| Crystal | Case | Method | Result |
|---|---|---|---|
| one O atom on free-standing graphene with a six-atom hole (one ring) | where it lands | r2SCAN+rVV10 | largest antiparallel atomic moment, magnitude in the PAW sphere 0.57 μ_B; μ_max (PAW sphere) 0.57 μ_B |
| one Ar atom on free-standing monolayer 1H-MoS2 with a hole of one ring (three Mo and three S columns) | in its physisorption well | HSE06-D3(BJ) on r2SCAN+rVV10 geometries | largest antiparallel atomic moment, magnitude in the PAW sphere 0.58 μ_B; μ_max (PAW sphere) 0.58 μ_B; calculated E_gap(Γ) for a sheet supercell of 72 atoms 0.89 eV |